Simulation summary

According to WC, Pt5NiGe3 [Amm2, orthorhombic] has an average DOS within approximately ±0.2 eV of the Fermi level of 0.286 states/eV per atom.
At the DFT (PBEsol) level, Sb substituting for Ca in Ca2Al2O5 [Ima2] (1 in 8) shows a total spin moment per cell of 1 Bohr magnetons.
At the HSE06 hybrid DFT level, SrPd2ZnAl (100) [I-4m2, tetragonal] (8.3 Å thin film) shows a calculated band gap E_g of 0.00 eV.
At the mTASK level, Ga_In⁰ (site 1 of 2) in In4GaAl3Sb8 [R3m, rhombohedral] (32-atom supercell) shows a calculated largest eigenvalue gap in the neighborhood of the Fermi level of 0.821 eV and a calculated HOMO-LUMO energy gap ΔE_HL of 0.821 eV.
According to DFT (PBEsol), Nb2CuAl3 (10-10) [P6_3/mmc, hexagonal] (8.8 Å thin film) has an average DOS within approximately ±0.2 eV of the Fermi level of 0.625 states/eV per atom.
According to DFT-LDA, monoclinic sodium hexafluoroscandate (001) (8.1 Å thin film) has a conduction band minimum below the vacuum level of 1.17 eV.
According to r2SCAN meta-GGA, Heusler TiPd2Sn (110) [Fm-3m, cubic] (9.0 Å thin film) has an average DOS within approximately ±0.2 eV of the Fermi level of 0.828 states/eV per atom.
At the r²SCAN+D3(BJ) level, In4AsSb3 [I-42m, tetragonal] (remark: doubtful: it includes the strain energy of another functional's geometry) shows a ΔH_f of -0.25 eV/atom.
According to SevenNet-l3i5 (machine-learned potential), LaMnSbO6 [P312, trigonal] has a polycrystalline shear modulus in the Voigt-Reuss-Hill approximation of 49.08 GPa, an E_Hill of 130.8 GPa, an elastic stiffness constant C11 of 228.9 GPa, an elastic stiffness constant C12 of 116.2 GPa, an elastic stiffness constant C13 of 86.99 GPa and an elastic stiffness constant C33 of 162.2 GPa.
According to vdW-DF-cx, In substituting for Zn (6-fold site) in Ca3PtZn8 [R-3m] (1 in 32) has an average DOS within approximately ±0.4 eV of the Fermi level of 0.407 states/eV per atom.
According to MS-PBEl, W_Ti⁰ in Ti2WAl [P4/mmm, tetragonal] (32-atom supercell) has an average DOS within approximately ±0.4 eV of the Fermi level of 0.618 states/eV per atom.
According to DFT (PBEsol), Pt5Pd3 (110) [P4/mmm, tetragonal] (7.8 Å thin film) has a surface energy per unit area of 2.14 J/m^2.
According to r²SCAN+rVV10, the (101) surface of Fe4CoAl [P4/mmm] (10.7 Å film) (remark: doubtful: it includes the strain energy of another functional's geometry) has a surface energy per unit area of 2.60 J/m^2.
At the DFT (PBEsol) level, VCrFe2 (110) [F-43m, cubic] (4.0 Å thin film) shows an average DOS within approximately ±0.2 eV of the Fermi level of 1.247 states/eV per atom, a spin polarization near the Fermi level of 1.60 % and a maximum local spin moment of 1.709 Bohr magnetons.
At the r²SCAN+SOC level, VW (001) [P4/nmm, tetragonal] (12.2 Å thin film) shows an average DOS within approximately ±0.2 eV of the Fermi level of 1.092 states/eV per atom.
At the DFT (PBEsol) level, In substituting for Zn (site 1 of 2) in Mg4Zn3O7 [R-3m] (11.1% In) (remark: doubtful) shows a total spin moment per cell of 0.184 Bohr magnetons and a maximum local spin moment of 0.015 Bohr magnetons.
At the PET-OMat-S (machine-learned potential) level, Co4Pd4PtNi4 [I4/m] shows a Debye temperature from elastic constants of 366.8 K.
According to LAK, Cr_Mg⁰ in MgScCrS4 [Imma, orthorhombic] (28-atom supercell) has a calculated largest eigenvalue gap in the neighborhood of the Fermi level of 0.331 eV and a calculated HOMO-LUMO energy gap ΔE_HL of 0.331 eV.
According to DFT (PBEsol), InAl3P4 [Cm] has a calculated largest eigenvalue gap in the neighborhood of the Fermi level of 1.595 eV and a calculated HOMO-LUMO energy gap ΔE_HL of 1.595 eV.
According to r²SCAN+SOC, Sn substituting for Ga in CaAg2Ga2 [I4/mmm] (1 in 18) (remark: doubtful: it includes the strain energy of another functional's geometry) has an energy of substitution of 0.08 eV.
According to SCAN, Mo_Zr⁰ in Zr2MoGe6 [C222, orthorhombic] (36-atom supercell) has an average DOS within approximately ±0.4 eV of the Fermi level of 0.337 states/eV per atom.
According to r2SCAN meta-GGA, the (100) surface of CuGe2As3 [Imm2] (4.0 Å film) has a conduction band minimum below the vacuum level of 4.33 eV.
At the r2SCAN meta-GGA level, SrPdAg [Imma, orthorhombic] shows a volume of 21.8 Å^3/atom.
According to r²SCAN+rVV10, the (10-10) surface of Nb2IrCo3 [P63/mmc] (12.3 Å film) has a WF of 4.33 eV.